formula & space group & system & theory & result & lab value \\
\hline
ZnMg2O3 & I4/mmm & under 16 GPa & PET-MAD-S 1.6 (machine-learned potential) & Tr(κ_L)/3 at 300 K 37.66 W/(m·K); κ_ph(300 K) perpendicular to the c axis 41.44 W/(m·K); Tr(κ_L)/3 at 300 K with zero isotopic mass variance 40.26 W/(m·K) & - \\
SnO2 & Fddd & - & PET-OMat-S+D3(BJ) (machine-learned potential) & Tr(κ_L)/3 at 300 K 17.85 W/(m·K); Tr(κ_L)/3 at 300 K with zero isotopic mass variance 18.25 W/(m·K) & SnO2 (P42/mnm): thermal conductivity = 30.3 W/(m K) (ceramic, 311 K, 98% SnO2, bulk density 6.62 g/cm3) \\